First-principles data

Calculations on Fe2MnNa3O6 (P-1, triclinic) with r²SCAN+U yield a density of 4.32 g/cm³ and an energy above competing phases of 10 meV/atom. With r²SCAN+U, we obtain for rubidium ferrite (RbFeO2) (I-42d, tetragonal) a density of 4.24 g/cm³. Calculations on C8O2Ta5Ti4 (P-3m1, trigonal) with r²SCAN+rVV10 yield a density of 9.64 g/cm³, a cohesive energy of 7.97 eV/atom and a states at Fermi level of 0.284 per eV per atom. With r²SCAN+U, we obtain for CoFe4MgO8 (R3m, rhombohedral) a density of 4.85 g/cm³ and an energy above competing phases of 11 meV/atom. Calculations on CaSc2Ni7Be2 (R-3m) with DFT-r2SCAN yield a density of 6.05 g/cm³, a cohesive energy of 4.57 eV/atom and a states at Fermi level of 0.443 per eV per atom. With r²SCAN+rVV10, we obtain for francium astatide (FrAt) (Pm-3m, cubic) a density of 6.88 g/cm³. With rev-vdW-DF2, we obtain for ordered CsSn0.5Ge0.5F3 (Pm, monoclinic) a density of 4.06 g/cm³. Calculations on AlFe2Ge (Fm-3m, cubic) with DFT-r2SCAN yield a density of 7.49 g/cm³, a cohesive energy of 4.17 eV/atom and a states at Fermi level of 0.56 per eV per atom. With DFT-r2SCAN, we obtain for LaC6 (P6/mmm) a density of 4.45 g/cm³, an energy above competing phases of -1 meV/atom, a cohesive energy of 7.23 eV/atom and a states at Fermi level of 0.23 per eV per atom. Measurements on AsIrS (pyrite-type derivative) find a density of 10.23 g/cm³ (298 K, X-ray density). With r²SCAN+rVV10, we obtain for AsIrS (Pca21, orthorhombic) a density of 10.21 g/cm³, an energy above competing phases of -175 meV/atom and a cohesive energy of 5.30 eV/atom. With DFT-r2SCAN, we obtain for Co3Cu2Lu (P6/mmm, hexagonal) a density of 9.71 g/cm³, an energy above competing phases of 66 meV/atom, a cohesive energy of 4.47 eV/atom and a states at Fermi level of 0.73 per eV per atom. Calculations on IrSeBr (C2/m) with r²SCAN+rVV10 yield a density of 8.57 g/cm³ and a cohesive energy of 4.26 eV/atom. With r²SCAN+D4, we obtain for Cl5OP (P21/m, monoclinic) a density of 2.08 g/cm³ and an energy above competing phases of 9 meV/atom. Calculations on CaF6Ge (Fm-3m, cubic) with DFT-r2SCAN yield a density of 2.85 g/cm³, an energy above competing phases of 7 meV/atom and a cohesive energy of 4.70 eV/atom. Calculations on O7P2W (P21/c, monoclinic) with DFT-r2SCAN yield a density of 4.21 g/cm³, an energy above competing phases of 42 meV/atom and a cohesive energy of 5.63 eV/atom. Calculations on CrGeTi (P-62m, hexagonal) with DFT-r2SCAN yield a density of 6.34 g/cm³, an energy above competing phases of 8 meV/atom, a cohesive energy of 4.46 eV/atom and a states at Fermi level of 0.42 per eV per atom. With r²SCAN+rVV10, we obtain for AgF6Ra (P-1, triclinic) a density of 6.30 g/cm³, an energy above competing phases of -60 meV/atom and a cohesive energy of 3.55 eV/atom. With DFT-r2SCAN, we obtain for Bi4In2Pd3 (P4/mmm, tetragonal) a density of 10.66 g/cm³, an energy above competing phases of 40 meV/atom, a cohesive energy of 3.20 eV/atom and a states at Fermi level of 0.40 per eV per atom. Calculations on EuIrAgH6 (F-43m) with DFT-r2SCAN yield a density of 8.09 g/cm³, an energy above competing phases of -1 meV/atom and a cohesive energy of 3.32 eV/atom. With DFT-r2SCAN, we obtain for EuRhSb (Pnma) a density of 9.23 g/cm³, an energy above competing phases of -27 meV/atom, a cohesive energy of 4.32 eV/atom and a states at Fermi level of 0.85 per eV per atom. Calculations on MnNSbTh (P4/nmm, tetragonal) with r²SCAN+rVV10 yield a density of 8.37 g/cm³, an energy above competing phases of -101 meV/atom and a cohesive energy of 5.63 eV/atom. With DFT-PBE, we obtain for TiVF6 (P-31c) a density of 3.40 g/cm³, an energy above competing phases of 39 meV/atom and a cohesive energy of 5.32 eV/atom. With DFT-r2SCAN, we obtain for PtSnY (P63mc, hexagonal) a density of 10.05 g/cm³, an energy above competing phases of 68 meV/atom, a cohesive energy of 5.47 eV/atom and a states at Fermi level of 0.62 per eV per atom. With r²SCAN+rVV10, we obtain for As3HgSi5Tl (R3m, rhombohedral) a density of 5.11 g/cm³, an energy above competing phases of 113 meV/atom and a cohesive energy of 3.60 eV/atom.